Computed values

formula & system & theory & remark & result \\
\hline
amorphous Ga2O3 & Ga atom (neighbours O at 1.81, 1.86, 1.86 and 1.86 Å; nearest metal Ga at 2.78 Å; 4.67 Å from the defect) at an O vacancy (charge +1; the missing O was bonded to 3 Ga; nearest metals Ga at 1.7 Å, Ga at 2.5 Å, Ga at 2.6 Å, Ga at 3.6 Å and Ga at 3.6 Å) & r2SCAN & not checked against measurements; a learned potential made the glass; this method's Ga and In couplings were 30 to 70% too small in two measured radicals; the isotropic part lacks core polarization; this form is never the stable one in HSE06 & Ga-69 isotropic HFCC 50.0 MHz; principal value of A(⁶⁹Ga) with the smallest magnitude 47.8 MHz; ⁶⁹Ga hyperfine tensor eigenvalue of second-largest magnitude 47.9 MHz; largest-magnitude principal value of the ⁶⁹Ga hyperfine tensor 54.3 MHz \\
amorphous SiO$_{2}$ surface bearing 4.1 OH groups per nm² & reaction O-H* + Hf(MeCp)2Me(OMe) → O-Hf(MeCp)2(OMe)* + CH4 (Hf(MeCp)2Me(OMe) = methoxo(methyl)bis(methylcyclopentadienyl)hafnium) at a full inhibitor layer of trimethoxy(propyl)silane (bound by Si(nPr)(OMe)3 + H* → SiC5H13O2* + CH4O; 2.8 per nm²), less one molecule per cell,, 1.45 nm² supercell & ωB97M-V//r2SCAN+rVV10 & not checked against measurements; a spectator ligand has slipped on or left its metal; one patch of a glass that a learned potential made; the slab has a lower form & energy of the adsorbed products relative to the separated reactants -1.75 eV \\
reaction Ir(CH3C(O)CHC(CH2)O)(acac)2* → Ir(acac)2* + CH3C(O)CHC(CH2)O* on Al/Ir-terminated IrAl(110) & acac: acetylacetonate & optB88-vdW//rev-vdW-DF2 & the same calculation in rev-vdW-DF2 missed its lab check; the barrier may be far too high, as the path may not begin at the reactant's lowest pose; only an estimate, as no saddle converged & forward barrier E$_{a}$,fwd, referenced to the adsorbed reactant 0.28 eV \\
the gas-phase ion-pair formation e⁻ + AsHBr → AsH⁺ + Br⁻ + e⁻ & - & r2SCAN-D4//ωB97X-D3(BJ) & not checked against measurements & minimum energy thermochemically required for the reaction at 0 K 9.18 eV \\
third transition state in the aqueous oxidation of the Ge-Si bond of Ge(OSiH3)3-SiH3 (a cluster model of SiGe under its native oxide) by H2O2 & 3 further explicit waters, etchant at 1 mol/L, multistep oxidation; at this point: Ge-O forms, O-O breaks and H transfer & B3LYP-D4/C-PCM & - & Ge–Si_LG distance (LG: leaving group) 3.047 Å; absolute value of the imaginary frequency 386 cm^-1; forming Ge–O bond distance 2.445 Å; ∠(incoming group···central atom–leaving group) 34 deg \\
Hf$_{0.5}$Zr$_{0.5}$O$_{2}$ in the polar orthorhombic Pca2_1 phase & no applied stress, Hf$_{16}$Zr$_{16}$O$_{64}$ quasirandom supercell (one configuration), homogeneous reversal via polar-spacer layer interchange & HSE06 on r2SCAN+rVV10 geometries & another path to the same state is lower & computed bandgap energy (at the transition state) 6.4 eV \\
aqueous conversion of [ZnF3(H2O)2]⁻ (trigonal bipyramidal, singlet) to [ZnF3(H2O)]⁻ (tetrahedral, singlet) & any H2O consumed or released counted as liquid water & ωB97M-V/SMD//B3LYP-D4 with no outer waters & not checked against measurements & standard ΔG at 25 °C -10.2 kJ/mol \\
C$_{6}$H$_{6}$ adspecies on the Si termination of tetragonal WSi$_{2}$(112) & - & RPBE//rev-vdW-DF2 & the same calculation in rev-vdW-DF2 missed its lab check & adsorption energy, with more negative values meaning stronger binding 0.11 eV; formation energy relative to CH$_{4}$(g) and H$_{2}$(g) 7.11 eV \\
Co(CH$_{2}$CHCH$_{2}$)(CO)$_{2}$_ads on cobalt (0001) & - & optB88-vdW//rev-vdW-DF2 & the same calculation in rev-vdW-DF2 missed its lab check & energy of formation from Co(s), CH$_{4}$(g), H$_{2}$O(g) and H$_{2}$(g) 4.87 eV \\
bare, unpassivated amorphous InGaZnO$_{4}$ & Mg atom (in C5H5Mg; bonded to 3 C, and to 3 O of the surface) of reacted MgCp2 (split into C5H5Mg (on O and Zn) and C5H5 (on In)), θ = 0.86 nm⁻² & r2SCAN on r2SCAN+rVV10 geometries & one small patch, and a learned potential made the glass; other products may be lower & Mg Bader charge (ground state) 1.66 e; final-state partial charge on Mg from Bader analysis, including the charge of the core hole 2.20 e; number of electrons gained by the adsorbate on core-hole formation from Bader analysis, which overestimates the charge transfer 0.21 \\
otherwise H-covered Ge(110) & reaction SiHCl3(g) → SiHCl2* + Cl* (dissociative adsorption) at two bonded surface atoms (bare Ge and bare Ge), 1.36 nm² cell & r2SCAN+rVV10 & this method missed its lab check on barriers & activation energy from the adsorbed state 0.46 eV; transition-state energy relative to the separated reactants 0.10 eV; backward reaction barrier 1.69 eV; effective energy barrier (largest climb from any state to any later state on the path) 0.46 eV \\
NH$_{2}$/NH-terminated β-Si$_{3}$N$_{4}$(0001) (6.0 NH$_{2}$/nm², 6.0 NH/nm²) & etch step (*N)SiF3 + MeOH(g) → *NH + SiF3(OCH3)(g) (MeOH breaking the last Si-N back bond; once the site has reacted with 2 HF; the site also has a dative bond), 1.50 nm² surface cell & transition-state theory on rev-vdW-DF2//r2SCAN+rVV10 & r2SCAN+rVV10 missed its lab check on barriers; the reference surface relaxed to a lower form & log10 of the elementary-step rate per free surface site in s⁻¹ from the gas at p = 1 Torr and T = 25 °C -5.4; log10 of the elementary-step rate per free surface site in s⁻¹ from the gas at p = 1 Torr and T = 250 °C -2.8; log10 of the elementary-step rate per free surface site in s⁻¹ from the gas at p = 1 Torr and T = 600 °C -1.2; decadic logarithm of the barrier-crossing rate constant in s⁻¹ from the adsorbed state at 25 °C -3.1; decadic logarithm of the barrier-crossing rate constant in s⁻¹ from the adsorbed state at 250 °C 2.8; decadic logarithm of the barrier-crossing rate constant in s⁻¹ from the adsorbed state at 600 °C 6.0 \\
Ge (Fd-3m) with Tl on 0.781% of the Ge sites (3.4×10²⁰ cm⁻³) & periodic array of neutral dopants, at the undoped r2SCAN lattice, no spin-orbit coupling, conduction band edge taken at L & LAK on r2SCAN geometries & not checked against measurements & E$_{v}$(doped) − E$_{v}$(undoped) for the lowest sublevel of the split edge -0.486 eV; lowest-sublevel spectral weight of the split valence band edge E$_{v}$ 11 %; ΔE on doping of the 2nd-lowest split VBM level 0.120 eV; Bloch spectral weight of the second level of the split VBM in order of increasing energy 87 % \\
an isolated pair of neutral Be and Sb atoms & lowest electronic state found, positive if the Sb end is positive & scalar-relativistic r2SCAN & - & dipole moment at a separation of 0.4 Å -0.81 D; dipole moment at a separation of 0.45 Å -1.01 D; dipole moment at a separation of 0.5 Å -0.97 D; dipole moment at a separation of 0.6 Å 0.07 D; dipole moment at a separation of 0.7 Å 0.25 D; dipole moment at a separation of 0.8 Å 0.52 D \\
the gas-phase reaction Hf(MeCp)2(CH3)2 + B(OH)(OSiH3)2 → Hf(OB(OSiH3)2)(MeCp)2(CH3) + CH4 & second reactant: a molecular model of boron's hydroxyl; surface modeled: silica & r2SCAN-D4//ωB97X-D3(BJ) & not checked against measurements & enthalpy of reaction at 298 K -198.5 kJ/mol \\
gaseous Ru(allyl)2(CO)2 & name: bis(allyl)dicarbonylruthenium & ωB97M-V without VV10//ωB97X-D3(BJ) & - & electric dipole moment 1.90 D \\